First-principles data

At the HSE06 level, the Ca_{Hf}–N_{O} complex in monoclinic HfO₂ (space group P2₁/c, No. 14) (charge -2, spin 1/2, on the O site with 4 Hf at a mean 2.20 Å, about C1 symmetry, nucleus: O with 3 Hf at 2.11 to 2.16 Å and 1 Ca at 2.28 Å, 2.76 Å from the atom with the most spin) shows an oxygen-17 hyperfine interaction tensor eigenvalue closest to zero of -5.32 MHz, an intermediate-magnitude principal value of the ¹⁷O hyperfine tensor of -5.45 MHz, a ¹⁷O principal hyperfine coupling constant (largest in magnitude) of -16.7 MHz and a core-polarisation term of the isotropic ¹⁷O HFCC of 2.77 MHz.

According to HSE06, Al on Zr's site next to Ti on Hf's site in HfZrO4 (space group Pc) (polar orthorhombic phase, Hf and Zr in alternate (001) planes, charge -2, spin 1/2, about C1 symmetry, nucleus: O with 1 Al at 1.91 Å, 1 Hf at 2.06 Å and 1 Zr at 2.18 Å, 2.79 Å from the atom with the most spin) has an oxygen-17 hyperfine interaction tensor eigenvalue closest to zero of -2.15 MHz, an intermediate-magnitude principal value of the ¹⁷O hyperfine tensor of -2.20 MHz, a ¹⁷O principal hyperfine coupling constant (largest in magnitude) of -4.70 MHz and a core-polarisation term of the isotropic ¹⁷O HFCC of 0.28 MHz.

According to HSE06, Al on Si's site next to interstitial Na in α-quartz SiO2 (space group P3221) (charge -1, spin 1/2, about C1 symmetry, nucleus: O with 2 Si at 1.59 to 1.78 Å and 1 Na at 2.39 Å, 1.78 Å from the atom with the most spin) (remark: this charge is never the stable one) has an oxygen-17 hyperfine interaction tensor eigenvalue closest to zero of -112 MHz, an intermediate-magnitude principal value of the ¹⁷O hyperfine tensor of -113 MHz, a ¹⁷O principal hyperfine coupling constant (largest in magnitude) of -166 MHz and a core-polarisation term of the isotropic ¹⁷O HFCC of 12.3 MHz.

According to HSE06, Rh on Al's site in alpha-Al2O3 (space group R-3c) (charge +2, spin 1, about C1 symmetry, nucleus: O with 3 Al at 1.91 to 2.08 Å and 1 Rh at 1.94 Å, 1.94 Å from the atom with the most spin) has an oxygen-17 hyperfine interaction tensor eigenvalue closest to zero of -2.22 MHz, an intermediate-magnitude principal value of the ¹⁷O hyperfine tensor of 5.93 MHz, a ¹⁷O principal hyperfine coupling constant (largest in magnitude) of -10.8 MHz and a core-polarisation term of the isotropic ¹⁷O HFCC of 4.71 MHz.

According to HSE06, the As_{Ge}–N_{O} complex in rutile GeO₂ (charge +1, spin 1/2, about Cs symmetry, nucleus: O with 1 As at 1.86 Å and 2 Ge at 1.93 Å, 2.63 Å from the atom with the most spin, mean of 2 alike) has an oxygen-17 hyperfine interaction tensor eigenvalue closest to zero of -1.90 MHz, an intermediate-magnitude principal value of the ¹⁷O hyperfine tensor of -2.49 MHz, a ¹⁷O principal hyperfine coupling constant (largest in magnitude) of -15.9 MHz and a core-polarisation term of the isotropic ¹⁷O HFCC of 3.21 MHz.

At the HSE06 level, the Ir_{Zr} defect in monoclinic ZrO₂ (space group P2₁/c, No. 14) (charge +3, spin 2, about C1 symmetry, nucleus: O with 1 Ir at 1.88 Å and 2 Zr at 2.26 to 2.48 Å, 1.88 Å from the atom with the most spin) shows an oxygen-17 hyperfine interaction tensor eigenvalue closest to zero of 7.90 MHz, an intermediate-magnitude principal value of the ¹⁷O hyperfine tensor of -12.6 MHz, a ¹⁷O principal hyperfine coupling constant (largest in magnitude) of -22.4 MHz and a core-polarisation term of the isotropic ¹⁷O HFCC of 13.7 MHz.

At the HSE06 level, Si on Hf's site next to Si on Hf's site in HfSiO4 (space group I41/amd) (charge +2, spin 1, about C1 symmetry, nucleus: O with 1 Si at 1.59 Å and 1 Hf at 2.08 Å, 3.07 Å from the atom with the most spin) shows an oxygen-17 hyperfine interaction tensor eigenvalue closest to zero of -9.05 MHz, an intermediate-magnitude principal value of the ¹⁷O hyperfine tensor of -10.4 MHz, a ¹⁷O principal hyperfine coupling constant (largest in magnitude) of -15.9 MHz and a core-polarisation term of the isotropic ¹⁷O HFCC of 1.83 MHz.

According to HSE06, the Na_{Mg}–Ti_{Mg} complex in MgO (charge 0, spin 1/2, about Cs symmetry, nucleus: O with 1 Ti at 2.10 Å and 5 Mg at 2.12 to 2.13 Å, 2.1 Å from the atom with the most spin, mean of 2 alike) has an oxygen-17 hyperfine interaction tensor eigenvalue closest to zero of 4.58 MHz, an intermediate-magnitude principal value of the ¹⁷O hyperfine tensor of 5.04 MHz, a ¹⁷O principal hyperfine coupling constant (largest in magnitude) of -6.85 MHz and a core-polarisation term of the isotropic ¹⁷O HFCC of 1.83 MHz.

At the HSE06 level, N on O's site next to interstitial Li in wurtzite ZnO (space group P63mc) (charge +1, spin 1/2, about Cs symmetry, nucleus: O with 4 Zn at 1.93 to 2.00 Å, 3.14 Å from the atom with the most spin) shows an oxygen-17 hyperfine interaction tensor eigenvalue closest to zero of -5.11 MHz, an intermediate-magnitude principal value of the ¹⁷O hyperfine tensor of -5.13 MHz, a ¹⁷O principal hyperfine coupling constant (largest in magnitude) of -24.8 MHz and a core-polarisation term of the isotropic ¹⁷O HFCC of 5.46 MHz.